First-principles data

La2Pd2Au intermetallic (Cmmm); DFT-r2SCAN; computed E_gap with SO coupling 0.00 eV